DFT results

Within PBEsol, intermetallic ScIrAg₆ (Fm3̄m, no. 225) is found to have an electron-phonon resistivity at 300 K of 46.8 micro-ohm cm. intermetallic RuNi₂Cu (P6̄m2, no. 187) (uniaxial strain ∥ [11̄00]: -2.25%, transverse dimensions constant) was studied in PBEsol, where its electron-phonon resistivity at 300 K equals 8.3 micro-ohm cm. Within r2SCAN, intermetallic HfZrMoAu (P4mm, no. 99) (at the lattice parameters of HfZrMoRh) is found to have an electron-phonon resistivity at 300 K of 21.9 micro-ohm cm. Zr₂CTe (P6₃/mmc, no. 194) was studied in r2SCAN, where its electron-phonon resistivity at 300 K equals 17.8 micro-ohm cm. HfTi2B6 (P6/mmm) was studied in r2SCAN, where its electron-phonon resistivity at 300 K equals 6.4 micro-ohm cm. Within r2SCAN, intermetallic Nb₂TiAu₂ (I4/mmm, no. 139) (at the lattice parameters of Nb₂VAu₂) is found to have an electron-phonon resistivity at 300 K of 37.9 micro-ohm cm. Within r2SCAN, Zr3C2 (R-3m) (on the lattice of Ta3C2) is found to have an electron-phonon resistivity at 300 K of 17.6 micro-ohm cm. CaIr2B2 (Fddd) (on the lattice of SrIr2B2) was studied in PBEsol, where its electron-phonon resistivity at 300 K equals 34.9 micro-ohm cm.